Relaxed structures from a DFT study of these cases:
- a 2-atom Sb cluster on hydroxylated monoclinic HfO2(-111), with 2.3 terminal OH and 2.3 bridging OH per nm²
- a single Sb adatom on hydroxylated monoclinic HfO2(-111), with 2.3 terminal OH and 2.3 bridging OH per nm²
- a 3-atom Sb cluster on hydroxylated monoclinic HfO2(-111), with 2.3 terminal OH and 2.3 bridging OH per nm²
- a 4-atom Sb cluster on hydroxylated monoclinic HfO2(-111), with 2.3 terminal OH and 2.3 bridging OH per nm²
- a 5-atom Sb cluster on hydroxylated monoclinic HfO2(-111), with 2.3 terminal OH and 2.3 bridging OH per nm²
- a 6-atom Sb cluster on hydroxylated monoclinic HfO2(-111), with 2.3 terminal OH and 2.3 bridging OH per nm²

They can include metastable forms and reference structures, such as a clean host or a free molecule. Learned potentials proposed many of the starting structures, and made any amorphous part.

A slab (H12Hf36O78Sb3, net moment 1 μB), relaxed in r2SCAN+rVV10 with the first 45 atoms held:
129
Lattice="11.8704 0 0 -4.9449 11.0328 0 0 0 29.8" pbc="T T F"
H 5.752 0.768 2.002
H 0.146 4.445 2.002
H 6.412 8.123 2.002
O 6.536 0.736 2.554
O 0.931 4.414 2.554
O 7.197 8.091 2.554
H 7.313 2.318 2.788
H 1.708 5.995 2.788
H -3.897 9.673 2.788
O 7.826 3.063 3.194
O 2.221 6.74 3.194
O -3.384 10.418 3.194
O 10.59 0.437 3.717
O 4.985 4.115 3.717
O -0.62 7.792 3.717
O 4.18 0.523 3.891
O -1.425 4.201 3.891
O 4.84 7.878 3.891
O 1.743 1.993 4.308
Hf 9.5 2.306 4.263
O 8.008 5.67 4.308
Hf 3.895 5.984 4.263
O 2.403 9.348 4.308
Hf -1.71 9.662 4.263
Hf 6.26 0.164 4.484
O 8.253 0.694 4.527
Hf 3.756 2.563 4.467
Hf 0.655 3.842 4.484
O 2.648 4.372 4.527
Hf -1.849 6.241 4.467
Hf 6.92 7.519 4.484
O -2.957 8.05 4.527
Hf 4.416 9.918 4.467
Hf 0.508 0.409 4.787
Hf 6.773 4.087 4.787
Hf 1.168 7.764 4.787
O 5.818 2.115 5.187
O 0.212 5.793 5.187
O 6.478 9.47 5.187
O -0.556 2.245 5.378
O 5.71 5.923 5.378
O 0.105 9.6 5.378
O 8.502 3.201 5.728
O 2.897 6.879 5.728
O -2.708 10.556 5.728
O 3.702 2.768 6.439
O -1.906 6.441 6.433
O 4.356 10.116 6.434
O 6.614 0.157 6.792
O 1.006 3.823 6.794
O 7.271 7.502 6.781
O 0.2 0.301 6.943
O 6.471 3.97 6.943
O 0.863 7.651 6.938
Hf 5.484 1.984 7.296
Hf -0.112 5.657 7.296
Hf 6.154 9.331 7.292
Hf 5.994 5.954 7.546
Hf 0.388 9.633 7.547
O 4.224 0.414 7.619
Hf -0.276 2.281 7.585
O -1.383 4.09 7.618
O 4.883 7.763 7.62
O 9.614 1.681 7.684
Hf 8.524 3.503 7.749
O 4.02 5.352 7.675
O -1.583 9.043 7.675
Hf 2.907 7.161 7.754
Hf -2.703 10.854 7.752
Hf 8.362 0.101 7.98
Hf 2.75 3.791 7.996
Hf -2.85 7.477 7.978
O 8.035 5.478 8.346
O 2.427 9.142 8.346
O 1.768 1.802 8.352
O 7.234 1.956 8.533
O 1.627 5.624 8.51
O -3.977 9.311 8.493
O -1.053 6.689 8.837
O 5.2 10.352 8.835
O 4.551 2.99 8.861
O -0.297 2.524 9.62
O 5.977 6.2 9.577
O 0.387 9.902 9.581
O 8.817 3.539 9.933
O 3.195 7.194 9.924
O -2.408 10.877 9.915
O 2.426 3.656 10.093
O -3.187 7.354 10.063
O 3.059 10.99 10.081
Hf 1.449 1.681 10.507
Hf 7.728 5.372 10.502
Hf 2.131 9.023 10.502
Hf 7.607 1.943 10.711
O 6.252 8.727 10.721
O 5.622 1.394 10.827
Hf 4.487 3.209 10.826
O -0.022 5.068 10.786
Hf 1.974 5.595 10.829
Hf -1.113 6.909 10.798
Hf -3.627 9.28 10.806
Hf 5.155 10.547 10.798
O 0.233 0.077 11.001
O 6.516 3.758 11.009
Hf 5 7.138 11.043
O 0.9 7.447 10.993
Hf -0.612 10.824 11.037
Hf -1.281 3.493 11.163
O 9.624 1.51 11.348
O 4.062 5.236 11.41
O -1.55 8.937 11.405
O -2.359 5.411 11.519
O 3.266 1.653 11.566
O 3.917 9.011 11.577
O 0.473 2.686 12.091
O 6.674 6.381 12.099
O 1.057 10.026 12.114
H 7.192 7.121 12.512
H 0.963 3.401 12.559
H 1.568 10.713 12.577
O 7.953 8.679 12.723
O 7.438 1.404 12.821
O 1.719 5.044 12.76
H 8.353 1.153 13.042
H 2.5 5.035 13.319
H -3.153 8.651 13.304
Sb 9.781 3.913 14.24
Sb 7.189 2.947 14.371
Sb 9.19 1.794 15.913

A slab (H12Hf36O78Sb3, net moment 1 μB), relaxed in r2SCAN+rVV10 with the first 45 atoms held:
129
Lattice="11.8704 0 0 -4.9449 11.0328 0 0 0 29.8" pbc="T T F"
H 5.752 0.768 2.002
H 0.146 4.445 2.002
H 6.412 8.123 2.002
O 6.536 0.736 2.554
O 0.931 4.414 2.554
O 7.197 8.091 2.554
H 7.313 2.318 2.788
H 1.708 5.995 2.788
H -3.897 9.673 2.788
O 7.826 3.063 3.194
O 2.221 6.74 3.194
O -3.384 10.418 3.194
O 10.59 0.437 3.717
O 4.985 4.115 3.717
O -0.62 7.792 3.717
O 4.18 0.523 3.891
O -1.425 4.201 3.891
O 4.84 7.878 3.891
O 1.743 1.993 4.308
Hf 9.5 2.306 4.263
O 8.008 5.67 4.308
Hf 3.895 5.984 4.263
O 2.403 9.348 4.308
Hf -1.71 9.662 4.263
Hf 6.26 0.164 4.484
O 8.253 0.694 4.527
Hf 3.756 2.563 4.467
Hf 0.655 3.842 4.484
O 2.648 4.372 4.527
Hf -1.849 6.241 4.467
Hf 6.92 7.519 4.484
O -2.957 8.05 4.527
Hf 4.416 9.918 4.467
Hf 0.508 0.409 4.787
Hf 6.773 4.087 4.787
Hf 1.168 7.764 4.787
O 5.818 2.115 5.187
O 0.212 5.793 5.187
O 6.478 9.47 5.187
O -0.556 2.245 5.378
O 5.71 5.923 5.378
O 0.105 9.6 5.378
O 8.502 3.201 5.728
O 2.897 6.879 5.728
O -2.708 10.556 5.728
O 3.7 2.769 6.431
O -1.906 6.446 6.432
O 4.363 10.127 6.44
O 6.618 0.145 6.795
O 1.009 3.822 6.781
O 7.271 7.519 6.799
O 0.209 0.295 6.944
O 6.469 3.98 6.943
O 0.863 7.654 6.939
Hf 5.496 1.98 7.295
Hf -0.11 5.651 7.291
Hf 6.138 9.341 7.309
Hf -0.267 2.276 7.547
Hf 0.391 9.632 7.54
O 4.223 0.415 7.605
O -1.379 4.089 7.61
Hf 5.993 5.964 7.57
O 4.879 7.769 7.612
O 9.631 1.677 7.682
Hf 8.513 3.494 7.745
O 4.023 5.357 7.682
O -1.596 9.039 7.671
Hf -2.694 10.859 7.745
Hf 2.908 7.167 7.758
Hf 8.372 0.114 8.006
Hf 2.756 3.795 7.982
Hf -2.848 7.469 7.979
O 8.038 5.478 8.335
O 1.773 1.797 8.351
O 2.423 9.144 8.355
O 7.242 1.954 8.498
O 1.629 5.623 8.496
O -3.98 9.312 8.543
O 4.543 3.002 8.841
O -1.057 6.68 8.838
O 5.213 10.334 8.886
O -0.271 2.546 9.574
O 5.998 6.252 9.604
O 0.355 9.884 9.569
O 8.812 3.534 9.906
O 3.199 7.173 9.929
O -2.398 10.883 9.91
O 2.425 3.658 10.082
O -3.173 7.343 10.085
O 3.073 11.025 10.09
Hf 1.473 1.693 10.509
Hf 7.742 5.349 10.478
Hf 2.112 9.027 10.487
O 5.589 1.388 10.72
O -0.006 5.071 10.727
Hf -3.628 9.304 10.736
Hf 7.589 1.933 10.794
Hf 4.493 3.214 10.805
Hf 1.994 5.6 10.808
Hf -1.103 6.877 10.799
O 6.29 8.753 10.901
Hf 5.141 10.584 10.887
O 0.258 0.101 10.985
Hf -1.258 3.475 11.033
O 6.504 3.766 10.953
O 0.894 7.446 11.002
Hf -0.593 10.839 11.037
Hf 4.99 7.155 11.13
O 9.655 1.596 11.38
O 4.063 5.226 11.403
O -1.575 8.924 11.425
O 3.89 9.011 11.471
O 3.262 1.661 11.574
O -2.335 5.343 11.566
O 0.419 2.717 12.097
O 6.739 6.283 12.083
O 1.071 10.069 12.092
H 0.932 3.461 12.51
H 1.587 10.815 12.496
H 7.239 6.891 12.642
O 7.273 1.375 12.72
O 1.695 5.03 12.734
O -3.667 8.821 12.874
H -2.708 8.742 13.018
H 8.033 1.344 13.309
H 2.469 5.017 13.305
Sb 5.112 10.57 14.267
Sb 4.799 7.832 14.411
Sb 7.295 8.992 14.841

A slab (H12Hf36O78Sb3, net moment 1 μB), relaxed in r2SCAN+rVV10 with the first 45 atoms held:
129
Lattice="11.8704 0 0 -4.9449 11.0328 0 0 0 29.8" pbc="T T F"
H 5.752 0.768 2.002
H 0.146 4.445 2.002
H 6.412 8.123 2.002
O 6.536 0.736 2.554
O 0.931 4.414 2.554
O 7.197 8.091 2.554
H 7.313 2.318 2.788
H 1.708 5.995 2.788
H -3.897 9.673 2.788
O 7.826 3.063 3.194
O 2.221 6.74 3.194
O -3.384 10.418 3.194
O 10.59 0.437 3.717
O 4.985 4.115 3.717
O -0.62 7.792 3.717
O 4.18 0.523 3.891
O -1.425 4.201 3.891
O 4.84 7.878 3.891
O 1.743 1.993 4.308
Hf 9.5 2.306 4.263
O 8.008 5.67 4.308
Hf 3.895 5.984 4.263
O 2.403 9.348 4.308
Hf -1.71 9.662 4.263
Hf 6.26 0.164 4.484
O 8.253 0.694 4.527
Hf 3.756 2.563 4.467
Hf 0.655 3.842 4.484
O 2.648 4.372 4.527
Hf -1.849 6.241 4.467
Hf 6.92 7.519 4.484
O -2.957 8.05 4.527
Hf 4.416 9.918 4.467
Hf 0.508 0.409 4.787
Hf 6.773 4.087 4.787
Hf 1.168 7.764 4.787
O 5.818 2.115 5.187
O 0.212 5.793 5.187
O 6.478 9.47 5.187
O -0.556 2.245 5.378
O 5.71 5.923 5.378
O 0.105 9.6 5.378
O 8.502 3.201 5.728
O 2.897 6.879 5.728
O -2.708 10.556 5.728
O 3.7 2.763 6.435
O -1.906 6.45 6.433
O 4.363 10.124 6.433
O 6.611 0.158 6.797
O 1.005 3.822 6.787
O 7.274 7.504 6.786
O 0.202 0.297 6.939
O 6.471 3.972 6.941
O 0.863 7.658 6.944
Hf 5.486 1.98 7.296
Hf -0.113 5.661 7.295
Hf 6.156 9.333 7.295
Hf -0.274 2.275 7.544
Hf 5.996 5.956 7.546
O 4.224 0.413 7.619
O -1.382 4.091 7.608
O 4.887 7.767 7.61
Hf 0.389 9.64 7.582
O 9.615 1.682 7.675
Hf 8.516 3.502 7.744
O 4.022 5.355 7.675
Hf 2.908 7.17 7.746
O -1.58 9.038 7.695
Hf -2.693 10.848 7.76
Hf 8.363 0.109 7.982
Hf 2.753 3.795 7.983
Hf -2.85 7.472 7.986
O 8.036 5.473 8.349
O 2.437 9.151 8.339
O 1.759 1.792 8.353
O 7.23 1.956 8.531
O 1.632 5.631 8.493
O -3.97 9.307 8.503
O -1.064 6.676 8.843
O 5.209 10.355 8.845
O 4.547 2.991 8.854
O -0.307 2.523 9.577
O 5.988 6.218 9.574
O 0.408 9.925 9.62
O 8.807 3.525 9.912
O 3.207 7.197 9.911
O -2.4 10.88 9.95
O 2.411 3.673 10.064
O -3.189 7.329 10.081
O 3.094 11.017 10.084
Hf 1.452 1.68 10.496
Hf 7.736 5.371 10.505
Hf 2.14 9.019 10.487
Hf 7.591 1.947 10.739
O -0.017 5.052 10.734
O 6.258 8.742 10.734
Hf 4.482 3.233 10.818
Hf 1.978 5.598 10.801
Hf -1.115 6.888 10.807
Hf -3.612 9.28 10.809
Hf 5.156 10.554 10.809
O 5.616 1.412 10.861
O 0.231 0.091 11
Hf -1.263 3.472 11.046
O 6.506 3.786 10.961
Hf 5.007 7.147 11.039
O 0.903 7.421 10.966
Hf -0.612 10.846 11.146
O 9.613 1.556 11.433
O 4.053 5.25 11.408
O -1.548 8.894 11.378
O 3.233 1.713 11.509
O -2.345 5.333 11.574
O 3.931 9.005 11.573
O 1.146 9.979 12.05
O 0.401 2.704 12.1
O 6.685 6.387 12.101
H 0.922 3.446 12.506
H 7.199 7.133 12.509
O 1.692 5.004 12.725
O 7.964 8.704 12.734
O 7.421 1.823 12.875
H 1.354 10.024 12.991
H 8.262 1.578 13.281
H 2.474 4.954 13.281
H -3.131 8.695 13.303
Sb 3.937 0.459 14.248
Sb 5.98 2.368 14.375
Sb 1.208 11 15.806

A slab (H12Hf36O78Sb3, net moment 1 μB), relaxed in PBEsol with the first 45 atoms held:
129
Lattice="11.8704 0 0 -4.9449 11.0328 0 0 0 29.8" pbc="T T F"
H 5.752 0.768 2.002
H 0.146 4.445 2.002
H 6.412 8.123 2.002
O 6.536 0.736 2.554
O 0.931 4.414 2.554
O 7.197 8.091 2.554
H 7.313 2.318 2.788
H 1.708 5.995 2.788
H -3.897 9.673 2.788
O 7.826 3.063 3.194
O 2.221 6.74 3.194
O -3.384 10.418 3.194
O 10.59 0.437 3.717
O 4.985 4.115 3.717
O -0.62 7.792 3.717
O 4.18 0.523 3.891
O -1.425 4.201 3.891
O 4.84 7.878 3.891
O 1.743 1.993 4.308
Hf 9.5 2.306 4.263
O 8.008 5.67 4.308
Hf 3.895 5.984 4.263
O 2.403 9.348 4.308
Hf -1.71 9.662 4.263
Hf 6.26 0.164 4.484
O 8.253 0.694 4.527
Hf 3.756 2.563 4.467
Hf 0.655 3.842 4.484
O 2.648 4.372 4.527
Hf -1.849 6.241 4.467
Hf 6.92 7.519 4.484
O -2.957 8.05 4.527
Hf 4.416 9.918 4.467
Hf 0.508 0.409 4.787
Hf 6.773 4.087 4.787
Hf 1.168 7.764 4.787
O 5.818 2.115 5.187
O 0.212 5.793 5.187
O 6.478 9.47 5.187
O -0.556 2.245 5.378
O 5.71 5.923 5.378
O 0.105 9.6 5.378
O 8.502 3.201 5.728
O 2.897 6.879 5.728
O -2.708 10.556 5.728
O 3.701 2.772 6.43
O -1.904 6.45 6.431
O 4.362 10.128 6.439
O 6.618 0.148 6.795
O 1.01 3.825 6.781
O 7.27 7.52 6.8
O 0.211 0.296 6.94
O 6.472 3.979 6.941
O 0.866 7.654 6.936
Hf 5.496 1.975 7.288
Hf -0.112 5.647 7.284
Hf 6.135 9.337 7.303
Hf -0.264 2.279 7.544
Hf 0.394 9.636 7.538
O 4.219 0.415 7.595
O -1.383 4.089 7.598
Hf 5.996 5.967 7.57
O 4.876 7.768 7.606
O 9.632 1.68 7.687
Hf 8.508 3.492 7.746
O 4.023 5.361 7.688
O -1.594 9.041 7.678
Hf -2.698 10.858 7.746
Hf 2.903 7.168 7.76
Hf 8.375 0.117 8.007
Hf 2.758 3.8 7.982
Hf -2.847 7.474 7.98
O 8.035 5.478 8.337
O 1.767 1.797 8.353
O 2.414 9.146 8.359
O 7.24 1.951 8.502
O 1.627 5.623 8.498
O -3.982 9.311 8.539
O 4.545 2.998 8.835
O -1.057 6.676 8.833
O 5.212 10.333 8.878
O -0.273 2.558 9.569
O 5.995 6.249 9.601
O 0.348 9.895 9.568
O 8.808 3.531 9.906
O 3.195 7.178 9.93
O -2.402 10.882 9.912
O 2.429 3.662 10.073
O -3.169 7.346 10.079
O 3.078 11.026 10.085
Hf 1.467 1.697 10.51
Hf 7.737 5.347 10.477
Hf 2.103 9.032 10.494
O 5.591 1.397 10.734
O -0.005 5.08 10.735
Hf -3.631 9.308 10.727
Hf 7.593 1.934 10.788
Hf 4.49 3.214 10.796
Hf 1.995 5.604 10.796
Hf -1.108 6.874 10.791
O 6.283 8.759 10.89
Hf 5.135 10.582 10.883
O 0.254 0.102 10.99
Hf -1.254 3.476 11.036
O 6.505 3.764 10.972
O 0.891 7.447 11.01
Hf -0.59 10.84 11.041
Hf 4.989 7.158 11.13
O 9.654 1.599 11.388
O 4.058 5.231 11.407
O -1.585 8.928 11.445
O 3.888 9.013 11.475
O 3.263 1.67 11.561
O -2.334 5.345 11.553
O 0.428 2.736 12.083
O 6.746 6.304 12.074
O 1.075 10.087 12.079
H 0.958 3.523 12.472
H 1.609 10.879 12.458
H 7.267 6.975 12.569
O 7.284 1.27 12.695
O 1.694 4.948 12.708
O -3.68 8.715 12.838
H -2.697 8.663 12.938
H 8.077 1.18 13.255
H 2.496 4.903 13.256
Sb 5.124 10.532 14.246
Sb 4.813 7.794 14.401
Sb 7.305 8.955 14.819

A slab (H12Hf36O78Sb3, net moment 1 μB), relaxed in rev-vdW-DF2 with the first 45 atoms held:
129
Lattice="11.8704 0 0 -4.9449 11.0328 0 0 0 29.8" pbc="T T F"
H 5.752 0.768 2.002
H 0.146 4.445 2.002
H 6.412 8.123 2.002
O 6.536 0.736 2.554
O 0.931 4.414 2.554
O 7.197 8.091 2.554
H 7.313 2.318 2.788
H 1.708 5.995 2.788
H -3.897 9.673 2.788
O 7.826 3.063 3.194
O 2.221 6.74 3.194
O -3.384 10.418 3.194
O 10.59 0.437 3.717
O 4.985 4.115 3.717
O -0.62 7.792 3.717
O 4.18 0.523 3.891
O -1.425 4.201 3.891
O 4.84 7.878 3.891
O 1.743 1.993 4.308
Hf 9.5 2.306 4.263
O 8.008 5.67 4.308
Hf 3.895 5.984 4.263
O 2.403 9.348 4.308
Hf -1.71 9.662 4.263
Hf 6.26 0.164 4.484
O 8.253 0.694 4.527
Hf 3.756 2.563 4.467
Hf 0.655 3.842 4.484
O 2.648 4.372 4.527
Hf -1.849 6.241 4.467
Hf 6.92 7.519 4.484
O -2.957 8.05 4.527
Hf 4.416 9.918 4.467
Hf 0.508 0.409 4.787
Hf 6.773 4.087 4.787
Hf 1.168 7.764 4.787
O 5.818 2.115 5.187
O 0.212 5.793 5.187
O 6.478 9.47 5.187
O -0.556 2.245 5.378
O 5.71 5.923 5.378
O 0.105 9.6 5.378
O 8.502 3.201 5.728
O 2.897 6.879 5.728
O -2.708 10.556 5.728
O 3.696 2.769 6.446
O -1.91 6.446 6.447
O 4.358 10.126 6.455
O 6.621 0.145 6.811
O 1.013 3.822 6.796
O 7.274 7.519 6.816
O 0.208 0.291 6.961
O 6.469 3.977 6.959
O 0.863 7.651 6.955
Hf 5.495 1.979 7.31
Hf -0.111 5.65 7.305
Hf 6.137 9.34 7.326
O 4.218 0.413 7.625
Hf -0.265 2.276 7.573
O -1.382 4.087 7.63
Hf 5.995 5.963 7.597
O 4.875 7.766 7.634
Hf 0.393 9.632 7.566
O 9.63 1.671 7.7
O 4.023 5.352 7.701
O -1.596 9.033 7.69
Hf 8.507 3.486 7.765
Hf 2.901 7.16 7.778
Hf -2.7 10.851 7.765
Hf 8.371 0.107 8.04
Hf 2.754 3.789 8.015
Hf -2.85 7.463 8.012
O 1.77 1.793 8.386
O 8.037 5.473 8.369
O 2.421 9.14 8.391
O 7.236 1.947 8.535
O 1.623 5.617 8.533
O -3.985 9.305 8.581
O 4.547 2.995 8.878
O -1.052 6.673 8.876
O 5.215 10.327 8.924
O -0.281 2.537 9.615
O 5.99 6.24 9.645
O 0.346 9.876 9.61
O 8.814 3.525 9.945
O -2.397 10.876 9.949
O 3.201 7.166 9.969
O 2.424 3.651 10.129
O -3.174 7.334 10.132
O 3.072 11.017 10.14
Hf 7.74 5.341 10.527
Hf 2.11 9.019 10.538
Hf 1.471 1.684 10.559
O 5.589 1.376 10.769
O -0.005 5.06 10.778
Hf -1.106 6.866 10.849
Hf -3.627 9.296 10.796
Hf 7.588 1.927 10.855
Hf 4.489 3.202 10.855
Hf 1.994 5.594 10.87
Hf 5.137 10.573 10.941
O 6.501 3.76 11.016
O 6.286 8.743 10.958
O 0.255 0.094 11.051
Hf -1.261 3.463 11.096
O 0.892 7.439 11.069
Hf -0.596 10.825 11.099
Hf 4.987 7.143 11.193
O 9.65 1.587 11.456
O 4.06 5.216 11.474
O -1.577 8.914 11.495
O 3.884 8.999 11.549
O 3.259 1.65 11.642
O -2.337 5.332 11.633
O 6.744 6.277 12.149
O 0.421 2.706 12.164
O 1.072 10.059 12.159
H 0.939 3.463 12.581
H 1.591 10.82 12.567
H 7.257 6.906 12.694
O 7.255 1.363 12.791
O 1.687 5.011 12.807
O -3.677 8.783 12.941
H -2.708 8.708 13.089
H 8.015 1.334 13.398
H 2.467 4.995 13.387
Sb 5.086 10.569 14.335
Sb 4.764 7.802 14.501
Sb 7.273 8.979 14.945

A slab (H12Hf36O78Sb3, net moment 1 μB), relaxed in PBEsol with the first 45 atoms held:
129
Lattice="11.8704 0 0 -4.9449 11.0328 0 0 0 29.8" pbc="T T F"
H 5.752 0.768 2.002
H 0.146 4.445 2.002
H 6.412 8.123 2.002
O 6.536 0.736 2.554
O 0.931 4.414 2.554
O 7.197 8.091 2.554
H 7.313 2.318 2.788
H 1.708 5.995 2.788
H -3.897 9.673 2.788
O 7.826 3.063 3.194
O 2.221 6.74 3.194
O -3.384 10.418 3.194
O 10.59 0.437 3.717
O 4.985 4.115 3.717
O -0.62 7.792 3.717
O 4.18 0.523 3.891
O -1.425 4.201 3.891
O 4.84 7.878 3.891
O 1.743 1.993 4.308
Hf 9.5 2.306 4.263
O 8.008 5.67 4.308
Hf 3.895 5.984 4.263
O 2.403 9.348 4.308
Hf -1.71 9.662 4.263
Hf 6.26 0.164 4.484
O 8.253 0.694 4.527
Hf 3.756 2.563 4.467
Hf 0.655 3.842 4.484
O 2.648 4.372 4.527
Hf -1.849 6.241 4.467
Hf 6.92 7.519 4.484
O -2.957 8.05 4.527
Hf 4.416 9.918 4.467
Hf 0.508 0.409 4.787
Hf 6.773 4.087 4.787
Hf 1.168 7.764 4.787
O 5.818 2.115 5.187
O 0.212 5.793 5.187
O 6.478 9.47 5.187
O -0.556 2.245 5.378
O 5.71 5.923 5.378
O 0.105 9.6 5.378
O 8.502 3.201 5.728
O 2.897 6.879 5.728
O -2.708 10.556 5.728
O 3.701 2.766 6.434
O -1.904 6.454 6.431
O 4.364 10.131 6.433
O 6.612 0.16 6.798
O 1.007 3.826 6.787
O 7.275 7.508 6.785
O 0.206 0.299 6.936
O 6.474 3.974 6.938
O 0.867 7.66 6.941
Hf 5.486 1.976 7.29
Hf -0.113 5.656 7.287
Hf 6.154 9.329 7.287
Hf -0.269 2.279 7.542
Hf 6.001 5.96 7.543
O 4.221 0.413 7.612
O -1.386 4.092 7.596
O 4.883 7.768 7.596
Hf 0.395 9.644 7.583
O 9.618 1.686 7.683
Hf 8.511 3.503 7.745
O 4.025 5.358 7.683
Hf 2.904 7.171 7.747
O -1.577 9.043 7.703
Hf -2.698 10.85 7.761
Hf 8.365 0.117 7.987
Hf 2.757 3.8 7.985
Hf -2.847 7.479 7.985
O 8.031 5.476 8.348
O 2.435 9.153 8.342
O 1.754 1.794 8.356
O 7.229 1.957 8.531
O 1.631 5.631 8.494
O -3.971 9.309 8.504
O 4.548 2.984 8.85
O -1.062 6.672 8.835
O 5.21 10.351 8.84
O -0.305 2.542 9.572
O 5.988 6.239 9.568
O 0.41 9.934 9.619
O 8.808 3.529 9.912
O 3.208 7.198 9.911
O -2.4 10.885 9.95
O 2.419 3.676 10.059
O -3.183 7.336 10.071
O 3.098 11.024 10.083
Hf 1.448 1.685 10.5
Hf 7.734 5.378 10.505
Hf 2.139 9.019 10.489
Hf 7.599 1.958 10.736
O -0.013 5.065 10.743
O 6.261 8.754 10.746
Hf 4.481 3.232 10.812
Hf 1.985 5.603 10.79
Hf -1.115 6.89 10.796
Hf -3.607 9.287 10.797
Hf 5.154 10.554 10.802
O 5.62 1.423 10.876
O 0.232 0.095 11.006
Hf -1.255 3.477 11.048
O 6.503 3.795 10.952
Hf 5.015 7.149 11.043
O 0.905 7.423 10.972
Hf -0.607 10.852 11.145
O 9.618 1.561 11.433
O 4.052 5.255 11.414
O -1.551 8.9 11.381
O 3.235 1.715 11.511
O -2.341 5.343 11.562
O 3.933 9.011 11.564
O 1.141 9.974 12.047
O 0.412 2.727 12.087
O 6.698 6.408 12.088
H 0.95 3.513 12.469
H 7.228 7.196 12.472
O 1.694 4.929 12.7
O 7.966 8.629 12.709
O 7.451 1.832 12.869
H 1.351 10.063 12.999
H 8.319 1.596 13.249
H 2.504 4.849 13.232
H -3.1 8.585 13.253
Sb 3.979 0.425 14.234
Sb 6.033 2.317 14.414
Sb 1.248 10.919 15.775

A slab (H12Hf36O78Sb3, net moment 1 μB), relaxed in rev-vdW-DF2 with the first 45 atoms held:
129
Lattice="11.8704 0 0 -4.9449 11.0328 0 0 0 29.8" pbc="T T F"
H 5.752 0.768 2.002
H 0.146 4.445 2.002
H 6.412 8.123 2.002
O 6.536 0.736 2.554
O 0.931 4.414 2.554
O 7.197 8.091 2.554
H 7.313 2.318 2.788
H 1.708 5.995 2.788
H -3.897 9.673 2.788
O 7.826 3.063 3.194
O 2.221 6.74 3.194
O -3.384 10.418 3.194
O 10.59 0.437 3.717
O 4.985 4.115 3.717
O -0.62 7.792 3.717
O 4.18 0.523 3.891
O -1.425 4.201 3.891
O 4.84 7.878 3.891
O 1.743 1.993 4.308
Hf 9.5 2.306 4.263
O 8.008 5.67 4.308
Hf 3.895 5.984 4.263
O 2.403 9.348 4.308
Hf -1.71 9.662 4.263
Hf 6.26 0.164 4.484
O 8.253 0.694 4.527
Hf 3.756 2.563 4.467
Hf 0.655 3.842 4.484
O 2.648 4.372 4.527
Hf -1.849 6.241 4.467
Hf 6.92 7.519 4.484
O -2.957 8.05 4.527
Hf 4.416 9.918 4.467
Hf 0.508 0.409 4.787
Hf 6.773 4.087 4.787
Hf 1.168 7.764 4.787
O 5.818 2.115 5.187
O 0.212 5.793 5.187
O 6.478 9.47 5.187
O -0.556 2.245 5.378
O 5.71 5.923 5.378
O 0.105 9.6 5.378
O 8.502 3.201 5.728
O 2.897 6.879 5.728
O -2.708 10.556 5.728
O 3.695 2.761 6.449
O -1.91 6.45 6.447
O 4.358 10.124 6.448
O 6.616 0.156 6.814
O 1.01 3.822 6.803
O 7.279 7.503 6.801
O 0.203 0.294 6.955
O 6.471 3.969 6.957
O 0.864 7.656 6.96
Hf 5.486 1.978 7.312
Hf -0.113 5.659 7.309
Hf 6.155 9.33 7.309
O 4.22 0.411 7.644
Hf -0.27 2.274 7.569
O -1.386 4.089 7.629
Hf 5.999 5.955 7.572
O 4.883 7.765 7.63
Hf 0.393 9.639 7.611
O 9.615 1.676 7.692
O 4.023 5.348 7.693
O -1.58 9.032 7.714
Hf 8.509 3.494 7.764
Hf 2.902 7.163 7.766
Hf -2.7 10.841 7.779
Hf 8.362 0.104 8.017
Hf 2.753 3.789 8.017
Hf -2.851 7.468 8.019
O 1.757 1.787 8.389
O 8.034 5.469 8.383
O 2.437 9.146 8.374
O 1.626 5.625 8.53
O -3.975 9.302 8.54
O 7.225 1.949 8.569
O 4.551 2.982 8.892
O -1.058 6.669 8.881
O 5.215 10.348 8.883
O -0.313 2.518 9.617
O 5.98 6.213 9.614
O 0.401 9.914 9.662
O 8.812 3.517 9.951
O 3.21 7.186 9.951
O -2.396 10.87 9.99
O 2.412 3.665 10.111
O -3.188 7.322 10.127
O 3.094 11.008 10.132
Hf 1.452 1.669 10.546
Hf 2.14 9.008 10.538
Hf 7.737 5.361 10.554
Hf 7.596 1.941 10.801
O -0.015 5.041 10.786
O 6.26 8.73 10.787
O 5.616 1.402 10.919
Hf 4.48 3.22 10.867
Hf 1.981 5.59 10.863
Hf -1.116 6.875 10.857
Hf -3.609 9.272 10.871
Hf 5.154 10.54 10.86
O 6.503 3.781 11.017
O 0.903 7.414 11.033
O 0.232 0.084 11.067
Hf -1.262 3.458 11.11
Hf 5.007 7.132 11.103
Hf -0.612 10.835 11.209
O 9.617 1.543 11.497
O 4.051 5.238 11.482
O -1.549 8.884 11.452
O 3.229 1.701 11.583
O -2.347 5.322 11.643
O 3.929 8.992 11.643
O 1.153 9.972 12.116
O 0.407 2.693 12.166
O 6.69 6.375 12.167
H 0.932 3.45 12.576
H 7.209 7.134 12.579
O 1.684 4.985 12.799
O 7.957 8.684 12.806
O 7.434 1.84 12.947
H 1.374 10.02 13.066
H 8.282 1.584 13.357
H 2.474 4.935 13.363
H -3.132 8.666 13.382
Sb 3.932 0.424 14.338
Sb 5.988 2.358 14.502
Sb 1.244 10.938 15.876
